1. LaCeBeN3 (P21/m): DFT-r2SCAN average net Bader charge per La atom 1.90 e, average net Bader charge per Ce atom 2.01 e, average net Bader charge per Be atom 1.69 e, average net Bader charge per N atom -1.87 e
2. Sr6CdZr(BO3)6 (R-3): DFT-r2SCAN average net Bader charge per Sr atom 1.65 e, average net Bader charge per Cd atom 1.38 e, average net Bader charge per Zr atom 2.70 e, average net Bader charge per B atom 2.40 e, average net Bader charge per O atom -1.58 e
3. CuTaO3F (P-1): r²SCAN+U average net Bader charge per Cu atom 1.33 e, average net Bader charge per Ta atom 3.01 e, average net Bader charge per O atom -1.19 e, average net Bader charge per F atom -0.76 e
4. InWO2 (C2/m): r²SCAN+U average net Bader charge per In atom 0.61 e, average net Bader charge per W atom 2.03 e, average net Bader charge per O atom -1.32 e
5. C21H14F2O2 (P-1): r²SCAN+rVV10 average net Bader charge per C atom 0.13 e, average net Bader charge per H atom 0.08 e, average net Bader charge per O atom -1.20 e, average net Bader charge per F atom -0.69 e
6. Mg2Pt5Ge (Pbam): DFT-r2SCAN average net Bader charge per Mg atom 1.65 e, average net Bader charge per Pt atom -0.78 e, average net Bader charge per Ge atom 0.58 e
7. TiMn2Pt8 (C2/m): DFT-r2SCAN average net Bader charge per Ti atom 1.70 e, average net Bader charge per Mn atom 1.03 e, average net Bader charge per Pt atom -0.47 e
8. Cs3Cd2Br7 (I4/mmm): r²SCAN+rVV10 average net Bader charge per Cs atom 0.86 e, average net Bader charge per Cd atom 1.09 e, average net Bader charge per Br atom -0.68 e
9. Rh3Pd2 (R-3m): DFT-r2SCAN average net Bader charge per Rh atom 0.03 e, average net Bader charge per Pd atom -0.04 e
10. ordered Ge0.1875Si0.8125 (P1): DFT-r2SCAN average net Bader charge per Ge atom -0.32 e, average net Bader charge per Si atom 0.07 e
11. Rh2ZnB2 (I4/mmm): DFT-r2SCAN average net Bader charge per Rh atom -0.43 e, average net Bader charge per Zn atom 0.30 e, average net Bader charge per B atom 0.28 e
12. Rb2Cu2ThTe4 (C2/m): r²SCAN+rVV10 average net Bader charge per Rb atom 0.78 e, average net Bader charge per Cu atom 0.20 e, average net Bader charge per Th atom 2.02 e, average net Bader charge per Te atom -0.99 e
13. La2Pd4AuSn3 (P-4m2): DFT-r2SCAN average net Bader charge per La atom 1.65 e, average net Bader charge per Pd atom -0.79 e, average net Bader charge per Au atom -0.63 e, average net Bader charge per Sn atom 0.17 e
14. Sc2TiAlN (P4/mmm): DFT-r2SCAN average net Bader charge per Sc atom 1.45 e, average net Bader charge per Ti atom 1.05 e, average net Bader charge per Al atom -1.89 e, average net Bader charge per N atom -2.05 e
15. ScVO3 (R-3): r²SCAN+U average net Bader charge per Sc atom 2.08 e, average net Bader charge per V atom 1.96 e, average net Bader charge per O atom -1.35 e
16. La2Ir4ZnSb3 (P-4m2): DFT-r2SCAN average net Bader charge per La atom 1.62 e, average net Bader charge per Ir atom -1.13 e, average net Bader charge per Zn atom 0.35 e, average net Bader charge per Sb atom 0.31 e